Relaxed structures from a DFT study of P on C's site next to Sc on Si's site in SiC (P63mc)

They can include metastable forms and reference structures, such as a clean host or a free molecule. Learned potentials proposed many of the starting structures, and made any amorphous part.

A periodic cell (C199PScSi199, charge +1, net moment 1 μB), relaxed in r2SCAN:
400
Lattice="15.3893 0 0 -7.6947 13.3275 0 0 0 20.1545" pbc="T T T"
Si 0 0 -0.002
Si 6.155 0.001 0.001
Si 9.234 0.001 0.001
Si -1.537 2.666 -0.001
Si 1.538 2.666 -0.001
Si 4.617 2.665 0.001
Si 7.694 2.666 0.001
Si 10.772 2.665 0
Si -3.076 5.333 0.001
Si 0 5.332 0
Si 3.076 5.332 0.002
Si 6.156 5.331 0.001
Si 9.233 5.332 0
Si -4.616 7.998 -0.001
Si -1.538 7.997 0
Si 1.538 7.997 0.001
Si 4.615 7.998 0
Si -6.156 10.663 -0.002
Si -3.078 10.661 -0.001
Si 0 10.661 0.002
Si 3.078 10.661 0
Si 6.156 10.662 -0.001
C 0 0 1.886
C 3.076 -0.001 1.884
C 6.156 0.002 1.892
C 9.234 0.002 1.891
C -1.537 2.666 1.886
C 1.538 2.666 1.886
C 4.619 2.665 1.892
C 7.695 2.666 1.891
C 10.772 2.665 1.891
C -3.076 5.333 1.888
C 0 5.332 1.889
C 3.077 5.332 1.889
C 6.157 5.331 1.891
C 9.232 5.331 1.891
C -4.615 7.998 1.886
C -1.538 7.997 1.889
C 1.539 7.997 1.889
C 4.616 7.998 1.887
C 7.694 8 1.883
C -6.156 10.663 1.886
C -3.078 10.662 1.886
C 0 10.661 1.889
C 3.078 10.661 1.887
C 6.156 10.662 1.887
C 4.619 13.326 1.883
Si 0.001 1.776 2.514
Si 3.075 1.775 2.512
Si 6.159 1.779 2.522
Si 9.231 1.779 2.52
Si 12.316 1.774 2.509
Si -1.537 4.443 2.516
Si 1.539 4.443 2.518
Si 4.614 4.444 2.516
Si 7.694 4.44 2.52
Si 10.776 4.445 2.512
Si -3.077 7.11 2.516
Si 0 7.109 2.519
Si 3.077 7.109 2.518
Si 6.156 7.113 2.511
Si 9.233 7.114 2.509
Si -4.618 9.775 2.514
Si -1.539 9.774 2.518
Si 1.539 9.773 2.518
Si 4.617 9.774 2.516
Si 7.694 9.776 2.515
Si -6.157 12.439 2.515
Si -3.082 12.438 2.512
Si 0 12.437 2.516
Si 3.081 12.437 2.511
Si 6.157 12.438 2.515
C 0.001 1.775 4.409
C 3.072 1.773 4.403
C 6.161 1.78 4.43
C 9.232 1.779 4.426
C 12.321 1.771 4.4
C -1.538 4.442 4.413
C 1.539 4.442 4.414
C 4.615 4.444 4.41
C 7.695 4.441 4.426
C 10.776 4.445 4.407
C -3.078 7.11 4.413
C 0 7.108 4.414
C 3.078 7.109 4.414
C 6.156 7.116 4.403
C 9.233 7.12 4.4
C -4.619 9.776 4.409
C -1.54 9.774 4.414
C 1.539 9.774 4.414
C 4.618 9.775 4.41
C 7.694 9.776 4.411
C -6.158 12.438 4.411
C -3.085 12.437 4.403
C 0 12.437 4.41
C 3.085 12.436 4.403
C 6.158 12.438 4.411
Si 0 -0.001 5.033
Si -1.533 2.664 5.028
Si 1.537 2.664 5.031
Si 4.603 2.663 5.019
Si 10.79 2.661 5.007
Si -3.074 5.334 5.031
Si 0.001 5.332 5.035
Si 3.076 5.332 5.036
Si 6.151 5.345 5.018
Si 9.238 5.349 5.007
Si -4.616 8.003 5.028
Si -1.538 7.998 5.035
Si 1.539 7.997 5.036
Si 4.616 8 5.032
Si 7.694 8.003 5.03
Si -6.157 10.663 5.033
Si -3.081 10.661 5.031
Si 0 10.66 5.036
Si 3.08 10.66 5.032
Si 6.156 10.662 5.034
Si -4.621 13.325 5.031
Si -1.548 13.318 5.019
Si 1.548 13.317 5.018
Si 4.621 13.324 5.03
Si 7.697 2.667 5.063
C -1.528 2.661 6.918
C 1.532 2.661 6.92
C 4.585 2.654 6.897
C 10.816 2.655 6.888
C -3.074 5.334 6.924
C 0.001 5.331 6.925
C 3.076 5.332 6.927
C 6.147 5.363 6.898
C 9.246 5.375 6.888
C -4.615 8.008 6.918
C -1.539 7.998 6.925
C 1.539 7.997 6.926
C 4.615 8.004 6.921
C 7.694 8.002 6.923
C -3.085 10.659 6.92
C -0.001 10.661 6.927
C 3.083 10.657 6.921
C 6.156 10.663 6.924
C 9.231 10.663 6.924
C -4.623 13.324 6.922
C -1.565 13.306 6.897
C 1.562 13.305 6.898
C 4.621 13.325 6.923
C 7.694 13.325 6.924
C 7.707 2.673 7.033
Si 7.693 0.761 7.522
Si 4.607 0.883 7.549
Si 10.779 0.882 7.543
Si 6.044 3.617 7.522
Si 9.353 3.623 7.469
Si 12.34 3.556 7.546
Si 7.692 6.229 7.543
Si 10.789 6.244 7.546
Si 1.534 0.886 7.555
Si 13.854 0.886 7.554
Si 0.002 3.554 7.552
Si 3.056 3.554 7.557
Si -1.534 6.223 7.555
Si 1.537 6.221 7.557
Si 4.605 6.238 7.556
Si -3.077 8.887 7.552
Si 0 8.883 7.557
Si 3.077 8.885 7.554
Si 6.153 8.889 7.554
Si 9.233 8.89 7.554
Si -4.621 11.548 7.555
Si -1.55 11.532 7.557
Si 1.549 11.531 7.556
Si 4.618 11.547 7.554
Si 7.693 11.55 7.555
C 9.577 3.753 9.335
C 7.677 0.615 9.368
C 4.608 0.884 9.448
C 10.766 0.888 9.447
Sc 7.747 2.696 9.411
C -0.005 3.557 9.448
C 12.364 3.56 9.446
C 5.91 3.676 9.368
C 7.69 6.215 9.447
C 10.804 6.263 9.446
C -3.078 8.88 9.448
C 3.074 8.883 9.449
C 1.53 0.885 9.453
C 13.85 0.884 9.453
C 3.022 3.552 9.452
C -1.532 6.224 9.451
C 1.534 6.222 9.452
C 4.593 6.258 9.452
C -0.001 8.88 9.452
C 6.153 8.888 9.452
C 9.229 8.887 9.453
C -4.625 11.545 9.453
C -1.569 11.504 9.452
C 1.56 11.511 9.452
C 4.617 11.547 9.452
C 7.691 11.549 9.453
Si -1.513 2.655 10.082
Si 1.515 2.66 10.079
Si 4.559 2.668 10.068
Si 10.852 2.651 10.092
Si -3.064 5.34 10.077
Si 0.001 5.332 10.076
Si 3.068 5.333 10.074
Si 6.116 5.359 10.072
Si 9.26 5.407 10.092
Si -4.613 8.025 10.082
Si -1.538 7.998 10.077
Si 1.538 7.996 10.076
Si 4.605 8.014 10.078
Si 7.689 8.005 10.077
Si -3.095 10.645 10.079
Si 3.087 10.644 10.078
Si -0.004 10.653 10.074
Si 6.156 10.663 10.078
Si 9.227 10.664 10.078
Si -4.627 13.322 10.075
Si -1.566 13.277 10.068
Si 1.543 13.279 10.072
Si 4.621 13.319 10.077
Si 7.692 13.321 10.078
P 7.704 2.671 11.837
C -1.52 2.665 11.968
C 1.519 2.665 11.968
C 4.558 2.666 11.967
C 10.835 2.666 11.975
C -3.074 5.334 11.966
C 0 5.332 11.966
C 3.073 5.332 11.966
C 6.124 5.38 11.969
C 9.265 5.386 11.975
C -4.608 8.014 11.968
C -1.538 7.996 11.966
C 1.536 7.995 11.965
C 4.605 8.012 11.968
C 7.693 8.004 11.969
C -3.089 10.646 11.968
C 3.085 10.645 11.968
C -0.002 10.658 11.966
C 6.154 10.662 11.968
C 9.231 10.662 11.968
C -4.626 13.323 11.968
C -1.568 13.277 11.967
C 1.565 13.277 11.969
C 4.622 13.323 11.969
C 7.693 13.326 11.968
Si 0.001 1.773 12.606
Si 3.036 1.774 12.603
Si 12.357 1.771 12.609
Si -1.533 4.443 12.6
Si 1.534 4.443 12.599
Si 4.604 4.448 12.607
Si 10.786 4.451 12.611
Si -3.074 7.114 12.6
Si 0 7.108 12.597
Si 3.073 7.111 12.599
Si 6.134 7.144 12.603
Si 9.251 7.151 12.609
Si -4.62 9.777 12.606
Si -1.541 9.77 12.599
Si 1.539 9.769 12.599
Si 4.617 9.774 12.604
Si 7.692 9.78 12.6
Si -6.162 12.436 12.6
Si -3.102 12.405 12.603
Si -0.002 12.426 12.607
Si 3.098 12.403 12.603
Si 6.16 12.434 12.6
Si 5.976 1.674 12.65
Si 9.413 1.67 12.663
Si 7.691 4.652 12.663
C 0 1.775 14.498
C 3.069 1.775 14.498
C 6.131 1.763 14.516
C 9.261 1.761 14.524
C 12.321 1.775 14.501
C -1.539 4.442 14.494
C 1.538 4.442 14.494
C 4.617 4.442 14.501
C 10.772 4.442 14.502
C 7.695 4.475 14.524
C -3.078 7.109 14.494
C -0.001 7.108 14.493
C 3.077 7.108 14.494
C 6.152 7.117 14.498
C 9.236 7.118 14.501
C -4.619 9.775 14.498
C -1.54 9.773 14.494
C 1.538 9.773 14.494
C 4.617 9.774 14.498
C 7.693 9.776 14.495
C -6.159 12.438 14.495
C -3.084 12.433 14.498
C 0 12.44 14.501
C 3.083 12.432 14.498
C 6.157 12.438 14.495
Si -1.533 2.667 15.125
Si 1.534 2.667 15.123
Si 4.6 2.668 15.135
Si 7.695 2.666 15.099
Si 10.79 2.667 15.139
Si -3.074 5.334 15.122
Si 0 5.332 15.118
Si 3.074 5.333 15.121
Si 6.143 5.346 15.138
Si 9.244 5.346 15.139
Si -4.613 8.001 15.125
Si -1.538 7.997 15.118
Si 1.537 7.996 15.118
Si 4.612 8 15.123
Si 7.693 8.003 15.123
Si -6.158 10.663 15.121
Si -3.08 10.658 15.123
Si -0.001 10.658 15.121
Si 3.078 10.657 15.123
Si 6.155 10.662 15.121
Si -7.695 13.326 15.121
Si -4.622 13.325 15.122
Si -1.546 13.312 15.135
Si 1.545 13.31 15.138
Si 4.621 13.323 15.123
C 0 0 17.007
C 3.077 0 17.008
C 12.312 -0.001 17.009
C -1.538 2.667 17.01
C 1.538 2.667 17.009
C 4.612 2.667 17.015
C 7.694 2.666 16.993
C 10.778 2.667 17.017
C -3.077 5.332 17.009
C 0 5.332 17.006
C 3.076 5.332 17.009
C 6.152 5.335 17.017
C 9.237 5.335 17.017
C -4.615 7.997 17.01
C -1.539 7.997 17.006
C 1.538 7.996 17.006
C 4.615 7.997 17.01
C 7.694 7.998 17.009
C -6.157 10.662 17.007
C -3.078 10.661 17.009
C 0 10.661 17.009
C 3.077 10.661 17.01
C 6.155 10.662 17.007
C -1.54 13.324 17.015
C 1.54 13.323 17.017
Si 1.538 0.889 17.638
Si 4.614 0.887 17.642
Si 7.694 0.888 17.637
Si 10.775 0.887 17.642
Si 13.851 0.889 17.638
Si 0 3.556 17.639
Si 3.075 3.556 17.643
Si 6.155 3.554 17.637
Si 9.234 3.554 17.638
Si 12.315 3.557 17.644
Si -1.537 6.221 17.638
Si 1.538 6.221 17.638
Si 4.612 6.222 17.644
Si 7.694 6.223 17.642
Si 10.777 6.222 17.644
Si -3.076 8.885 17.639
Si 0 8.884 17.638
Si 3.076 8.884 17.639
Si 6.154 8.886 17.638
Si 9.234 8.886 17.638
Si -4.617 11.55 17.638
Si -1.539 11.547 17.643
Si 1.538 11.546 17.644
Si 4.617 11.549 17.638
Si 7.694 11.551 17.638
C 1.538 0.889 19.531
C 4.616 0.889 19.534
C 7.695 0.89 19.532
C 10.773 0.888 19.534
C 13.851 0.889 19.531
C 0 3.556 19.532
C 3.078 3.555 19.536
C 6.157 3.554 19.532
C 9.232 3.554 19.532
C 12.312 3.555 19.536
C -1.538 6.22 19.532
C 1.538 6.22 19.532
C 4.616 6.22 19.536
C 7.694 6.221 19.534
C 10.774 6.22 19.536
C -3.077 8.885 19.532
C 0 8.885 19.532
C 3.077 8.885 19.532
C 6.155 8.885 19.531
C 9.234 8.886 19.531
C 1.538 11.55 19.536
C 4.616 11.55 19.531
C -4.617 11.55 19.531
C -1.538 11.551 19.536
C 7.694 11.551 19.531
Si 3.076 -0.001 20.152
Si 12.313 -0.001 20.152
Si 7.694 7.999 20.152

A periodic cell (C199PScSi199), relaxed in r2SCAN:
400
Lattice="15.3893 0 0 -7.6947 13.3275 0 0 0 20.1545" pbc="T T T"
Si -0.001 0 -0.001
Si 6.155 0.001 0.002
Si 9.233 0.001 0.002
Si -1.538 2.667 0
Si 1.537 2.667 0
Si 4.617 2.665 0.002
Si 7.694 2.666 0.002
Si 10.771 2.665 0.002
Si -3.077 5.332 0.002
Si -0.001 5.332 0.001
Si 3.076 5.332 0.002
Si 6.156 5.331 0.002
Si 9.232 5.331 0.002
Si -4.616 7.998 0
Si -1.539 7.997 0.001
Si 1.538 7.997 0.001
Si 4.615 7.998 0
Si -6.156 10.662 -0.001
Si -3.078 10.661 0
Si -0.001 10.661 0.002
Si 3.077 10.661 0
Si 6.155 10.662 -0.001
C -0.001 0 1.886
C 3.075 -0.001 1.883
C 6.155 0.002 1.891
C 9.233 0.002 1.891
C 12.313 -0.001 1.883
C -1.538 2.667 1.886
C 1.537 2.667 1.886
C 4.618 2.665 1.891
C 7.694 2.666 1.891
C 10.771 2.665 1.891
C -3.077 5.332 1.889
C -0.001 5.332 1.889
C 3.076 5.332 1.889
C 6.157 5.331 1.891
C 9.232 5.331 1.891
C -4.616 7.998 1.886
C -1.539 7.997 1.889
C 1.538 7.997 1.889
C 4.615 7.998 1.886
C 7.694 7.999 1.883
C -6.157 10.663 1.886
C -3.079 10.661 1.886
C -0.001 10.661 1.889
C 3.077 10.661 1.886
C 6.155 10.663 1.886
Si -0.001 1.776 2.516
Si 3.074 1.775 2.513
Si 6.159 1.78 2.526
Si 9.229 1.78 2.526
Si 12.314 1.775 2.513
Si -1.539 4.443 2.519
Si 1.538 4.443 2.519
Si 4.614 4.444 2.517
Si 7.694 4.439 2.526
Si 10.774 4.444 2.517
Si -3.078 7.109 2.519
Si -0.001 7.108 2.52
Si 3.077 7.109 2.519
Si 6.156 7.112 2.513
Si 9.233 7.112 2.513
Si -4.618 9.774 2.516
Si -1.54 9.774 2.519
Si 1.539 9.774 2.519
Si 4.617 9.774 2.516
Si 7.694 9.775 2.516
Si -6.157 12.439 2.516
Si -3.082 12.438 2.513
Si -0.001 12.437 2.517
Si 3.081 12.438 2.513
Si 6.156 12.439 2.516
C -0.001 1.775 4.409
C 3.07 1.773 4.402
C 6.159 1.779 4.429
C 9.23 1.779 4.429
C 12.318 1.773 4.402
C -1.539 4.442 4.414
C 1.538 4.442 4.414
C 4.614 4.444 4.409
C 7.694 4.439 4.429
C 10.774 4.444 4.409
C -3.079 7.109 4.414
C -0.001 7.108 4.415
C 3.078 7.109 4.414
C 6.156 7.117 4.402
C 9.233 7.117 4.402
C -4.619 9.775 4.409
C -1.54 9.774 4.414
C 1.539 9.774 4.414
C 4.618 9.775 4.409
C 7.694 9.776 4.411
C -6.158 12.438 4.411
C -3.086 12.436 4.402
C -0.001 12.437 4.409
C 3.085 12.436 4.402
C 6.157 12.438 4.411
Si -0.001 -0.001 5.035
Si -1.536 2.664 5.033
Si 1.535 2.664 5.033
Si 4.602 2.662 5.021
Si 10.786 2.662 5.021
Si -3.077 5.332 5.038
Si -0.001 5.331 5.038
Si 3.076 5.332 5.038
Si 6.152 5.345 5.021
Si 9.237 5.345 5.021
Si -4.618 8.001 5.033
Si -1.54 7.997 5.038
Si 1.539 7.997 5.038
Si 4.617 8.001 5.033
Si 7.694 8.001 5.032
Si -6.157 10.663 5.035
Si -3.082 10.661 5.033
Si -0.001 10.661 5.038
Si 3.081 10.661 5.033
Si 6.156 10.663 5.035
Si -4.621 13.326 5.032
Si -1.55 13.318 5.021
Si 1.549 13.318 5.021
Si 4.62 13.326 5.032
Si 7.694 2.666 5.08
C -1.531 2.662 6.92
C 1.53 2.662 6.92
C 4.58 2.656 6.895
C 10.808 2.656 6.895
C -3.076 5.333 6.928
C -0.001 5.331 6.926
C 3.075 5.333 6.928
C 6.146 5.367 6.895
C 9.243 5.367 6.895
C -4.616 8.006 6.92
C -1.54 7.997 6.926
C 1.539 7.997 6.926
C 4.615 8.006 6.92
C 7.694 8.002 6.922
C -6.158 10.663 6.924
C -3.086 10.657 6.92
C -0.001 10.66 6.928
C 3.085 10.657 6.92
C 6.157 10.663 6.924
C -7.695 13.326 6.924
C -4.622 13.325 6.922
C -1.566 13.302 6.895
C 1.565 13.302 6.895
C 4.621 13.325 6.922
C 7.694 2.666 7.03
Si 7.694 0.756 7.524
Si 4.611 0.886 7.548
Si 10.777 0.886 7.548
Si 6.04 3.621 7.524
Si 9.348 3.621 7.524
Si 7.694 6.226 7.548
Si 1.535 0.888 7.556
Si 13.853 0.888 7.556
Si -0.001 3.553 7.555
Si 3.055 3.553 7.56
Si 12.333 3.553 7.56
Si -1.537 6.221 7.559
Si 1.536 6.221 7.559
Si 4.606 6.24 7.56
Si 10.782 6.239 7.56
Si -3.08 8.886 7.555
Si -0.001 8.883 7.559
Si 3.079 8.886 7.555
Si 6.155 8.889 7.556
Si 9.234 8.889 7.556
Si -4.62 11.549 7.556
Si -1.551 11.533 7.56
Si 1.55 11.533 7.56
Si 4.619 11.549 7.556
Si 7.694 11.551 7.556
C 7.694 0.585 9.36
C 4.618 0.89 9.447
C 10.77 0.89 9.447
Sc 7.694 2.666 9.407
C -0.001 3.556 9.45
C 5.892 3.707 9.36
C 9.497 3.707 9.36
C 7.694 6.218 9.447
C -3.077 8.884 9.45
C 3.076 8.884 9.45
C 1.534 0.887 9.453
C 13.854 0.887 9.453
C 3.019 3.552 9.454
C 12.37 3.552 9.454
C -1.534 6.223 9.453
C 1.533 6.223 9.453
C 4.589 6.272 9.454
C 10.799 6.272 9.454
C -0.001 8.879 9.453
C 6.155 8.89 9.453
C 9.233 8.89 9.453
C -4.621 11.549 9.453
C -1.571 11.501 9.454
C 1.57 11.501 9.454
C 4.62 11.549 9.453
C 7.694 11.551 9.453
Si 3.075 -0.001 10.073
Si 12.313 -0.001 10.073
Si -1.516 2.665 10.077
Si 1.515 2.665 10.077
Si 4.564 2.683 10.063
Si 10.824 2.683 10.063
Si -3.071 5.336 10.071
Si -0.001 5.332 10.074
Si 3.07 5.336 10.071
Si 6.115 5.368 10.063
Si 9.274 5.368 10.063
Si -4.607 8.018 10.077
Si -1.539 7.997 10.074
Si 1.538 7.997 10.074
Si 4.606 8.018 10.077
Si 7.694 7.999 10.073
Si -3.091 10.643 10.077
Si 3.09 10.643 10.077
Si -0.001 10.654 10.071
Si 6.158 10.664 10.076
Si 9.23 10.664 10.076
Si -1.551 13.274 10.063
Si 1.55 13.274 10.063
Si 7.694 13.325 10.076
P 7.694 2.666 11.839
C -0.001 -0.001 11.968
C -1.52 2.666 11.968
C 1.518 2.666 11.968
C 4.556 2.667 11.967
C 10.832 2.667 11.967
C -3.074 5.334 11.966
C -0.001 5.333 11.965
C 3.073 5.334 11.966
C 6.124 5.383 11.967
C 9.264 5.383 11.967
C -4.608 8.014 11.968
C -1.538 7.996 11.965
C 1.537 7.996 11.965
C 4.607 8.014 11.968
C 7.694 8.005 11.968
C -3.089 10.645 11.968
C 3.088 10.645 11.968
C -6.157 10.663 11.968
C -0.001 10.658 11.966
C 6.156 10.663 11.968
C -4.624 13.324 11.968
C -1.568 13.275 11.967
C 1.567 13.275 11.967
C 4.623 13.324 11.968
Si -0.001 1.775 12.603
Si 3.038 1.777 12.599
Si 12.351 1.777 12.599
Si -1.535 4.444 12.596
Si 1.534 4.444 12.596
Si 4.607 4.448 12.603
Si 10.781 4.448 12.603
Si -3.076 7.112 12.596
Si -0.001 7.108 12.595
Si 3.075 7.112 12.596
Si 6.136 7.143 12.599
Si 9.252 7.143 12.599
Si -4.619 9.775 12.603
Si -1.541 9.77 12.596
Si 1.54 9.77 12.596
Si 4.618 9.775 12.603
Si 7.694 9.779 12.597
Si -6.161 12.437 12.597
Si -3.099 12.405 12.599
Si -0.001 12.429 12.603
Si 3.098 12.406 12.599
Si 6.16 12.437 12.597
Si 5.977 1.675 12.651
Si 9.411 1.675 12.651
Si 7.694 4.648 12.651
C -0.001 1.776 14.498
C 3.068 1.776 14.497
C 6.127 1.761 14.521
C 9.261 1.761 14.521
C 12.32 1.776 14.497
C -1.539 4.443 14.494
C 1.538 4.443 14.494
C 4.617 4.443 14.501
C 10.772 4.443 14.501
C 7.694 4.475 14.521
C -3.078 7.109 14.494
C -0.001 7.108 14.492
C 3.077 7.109 14.494
C 6.152 7.117 14.497
C 9.236 7.117 14.497
C -4.619 9.775 14.498
C -1.54 9.773 14.494
C 1.539 9.773 14.494
C 4.618 9.775 14.498
C 7.694 9.776 14.494
C -6.158 12.438 14.494
C -3.085 12.432 14.497
C -0.001 12.44 14.501
C 3.083 12.432 14.497
C 6.157 12.438 14.494
Si -0.001 -0.001 15.118
Si -1.535 2.667 15.121
Si 1.534 2.667 15.121
Si 4.599 2.668 15.134
Si 7.694 2.666 15.094
Si 10.789 2.668 15.134
Si -3.076 5.333 15.119
Si -0.001 5.332 15.116
Si 3.075 5.333 15.119
Si 6.145 5.345 15.134
Si 9.243 5.345 15.134
Si -4.614 8 15.121
Si -1.539 7.996 15.116
Si 1.538 7.996 15.116
Si 4.613 8 15.121
Si 7.694 8.002 15.119
Si -6.157 10.663 15.118
Si -3.08 10.658 15.121
Si -0.001 10.659 15.119
Si 3.079 10.658 15.121
Si 6.156 10.663 15.118
Si -4.622 13.325 15.119
Si -1.546 13.312 15.134
Si 1.545 13.312 15.134
Si 4.621 13.325 15.119
C -0.001 0 17.007
C 3.077 0 17.008
C 12.312 0 17.008
C -1.539 2.667 17.009
C 1.537 2.667 17.009
C 4.611 2.667 17.016
C 7.694 2.666 16.992
C 10.777 2.667 17.016
C -3.077 5.332 17.008
C -0.001 5.332 17.006
C 3.076 5.332 17.008
C 6.152 5.335 17.016
C 9.237 5.335 17.016
C -4.616 7.997 17.009
C -1.539 7.997 17.006
C 1.538 7.997 17.006
C 4.615 7.997 17.009
C 7.694 7.998 17.008
C -6.157 10.663 17.007
C -3.078 10.661 17.009
C -0.001 10.661 17.008
C 3.077 10.661 17.009
C 6.156 10.663 17.007
C -1.541 13.323 17.016
C 1.54 13.323 17.016
Si 1.537 0.889 17.637
Si 4.614 0.888 17.641
Si 7.694 0.889 17.636
Si 10.774 0.888 17.641
Si 13.851 0.889 17.637
Si -0.001 3.556 17.638
Si 3.074 3.557 17.643
Si 6.155 3.554 17.636
Si 9.233 3.554 17.636
Si 12.314 3.557 17.643
Si -1.538 6.221 17.637
Si 1.537 6.221 17.637
Si 4.613 6.222 17.643
Si 7.694 6.222 17.641
Si 10.776 6.222 17.643
Si -3.077 8.885 17.638
Si -0.001 8.884 17.637
Si 3.076 8.885 17.638
Si 6.154 8.886 17.637
Si 9.234 8.886 17.637
Si -4.617 11.55 17.637
Si -1.539 11.547 17.643
Si 1.538 11.547 17.643
Si 4.616 11.55 17.637
Si 7.694 11.551 17.637
C 1.538 0.89 19.531
C 4.616 0.889 19.534
C 7.694 0.891 19.532
C 10.773 0.889 19.534
C 13.85 0.89 19.531
C -0.001 3.556 19.532
C 3.077 3.555 19.536
C 6.157 3.554 19.532
C 9.232 3.554 19.532
C 12.311 3.555 19.536
C -1.539 6.22 19.532
C 1.538 6.22 19.532
C 4.615 6.22 19.536
C 7.694 6.221 19.534
C 10.773 6.22 19.536
C -3.077 8.885 19.532
C -0.001 8.885 19.532
C 3.076 8.885 19.532
C 6.154 8.886 19.531
C 9.234 8.886 19.531
C -4.617 11.55 19.531
C -1.539 11.55 19.536
C 1.538 11.55 19.536
C 4.616 11.55 19.531
C 7.694 11.551 19.531
Si 3.076 0 20.152
Si 12.312 0 20.152
Si 7.694 7.999 20.152
